DFT results

r2SCAN+rVV10 gives a wurtzite Al0.67Sc0.33N(0001) capacitor with short-circuited Pt(111) electrodes (film 8 cation layers thick, zigzag-chain ordering of the rarer cation, fcc Pt coherently strained to the film, abrupt monodomain model, top electrode's interface-facing metal layer fully substituted by Al, P pointing toward the bottom interface) (remark: not checked against measurements; an electrode reconstructed) a shift of the top interface's electron barrier from the unmodified interface's of 0.30 eV.